Simulation summary

α-cristobalite SiO2(101) with 4.9 single silanols per nm², reaction O-InMe2* + O3 → O-InMe(CH2-OOOH)* (oxidant's insertion; following O-H* + InMe3 → O-InMe2* + CH4; the grafted In is bonded to one O and one OH of the surface), 1.63 nm² cell; RPBE//r2SCAN+rVV10 (remark: not checked against measurements; an electron probably moves on adsorption; one determinant describes ozone poorly; the surface has already gained unpaired spins); activation barrier (from the adsorbed state) 0.66 eV; overall barrier (largest rise from any state to a later one) 0.87 eV